Simulation summary

Compound & Space group & System & Method & Remark & ΔE$_{sub}$ [eV] \\
\hline
Mg$_{2}$In$_{9}$Sn & P4/mmm & Cu-on-Mg substitution, 1 of 4 replaced & HSE06 hybrid DFT & doubtful & 0.58 \\
YB4 & P4/mbm & Lu substituting for Y, 1 in 8 & HSE06 hybrid DFT & - & 0.37 \\
MgCdHg$_{3}$Te$_{5}$ & Cm & As-on-Te substitution (next to 3 Cd and 1 Hg), 1 of 15 replaced & rSCAN & doubtful: it includes the strain energy of another functional's geometry & 1.32 \\
Zr$_{3}$TiN$_{4}$ & P-1 & C-on-N substitution (next to 1 Ti and 5 Zr), 1 of 16 replaced & HSE06 hybrid DFT & doubtful: it includes the strain energy of another functional's geometry & 1.37 \\
GaPO$_{2}$S$_{2}$ & P1 & As-on-P substitution, 1 of 6 replaced & DFT (PBEsol) & - & 2.38 \\
LaSc5Al4 & P4/mmm & Ba substituting for La, 1 in 4 & DFT (PBEsol) & - & 0.90 \\
Y6RuIn2 & P31m & Gd substituting for Y (14-fold site), 1 in 18 & r2SCAN meta-GGA & doubtful: it includes the strain energy of another functional's geometry & -0.13 \\
Mg4LaY & F-43m & Li substituting for Mg, 1 in 32 & MS1 & - & 0.22 \\
Ti$_{3}$Se$_{4}$ & P6$_{3}$/m & C-on-Se substitution (6-fold site), 1 of 16 replaced & HSE06 hybrid DFT & - & 2.07 \\
YAl$_{6}$ & P4/nbm & La-on-Y substitution, 1 of 4 replaced & MACE-MPA-0 (machine-learned potential) & - & -0.20 \\
CsRbTl2I4 & P2/m & Hg substituting for Tl (site 1 of 2), 1 in 8 & r2SCAN+rVV10 & - & 1.81 \\
HfCr$_{2}$Al$_{5}$ & C2/m & Nb-on-Hf substitution, 1 of 4 replaced & HSE06 hybrid DFT & doubtful: the cells may be in different spin or electronic states, so their differences needn't come from the stated change & -10.73 \\
Sr$_{3}$MnN$_{3}$ & Cmcm & Pt-on-Mn substitution, 1 of 4 replaced & AM05 & doubtful: it includes the strain energy of another functional's geometry & 1.53 \\
A15 Nb$_{3}$Ge & Pm-3n & Pb-on-Ge substitution, 1 of 8 replaced & HSE06 hybrid DFT & - & 1.50 \\
Ag$_{8}$Sn & I4/mmm & Pb-on-Ag substitution (next to 10 Ag and 2 Sn), 1 of 24 replaced & DFT (PBEsol) & - & 0.68 \\
Zr$_{5}$Co$_{2}$Ga & I4/mcm & Al-on-Ga substitution, 1 of 4 replaced & r2SCAN+rVV10 & - & 0.58 \\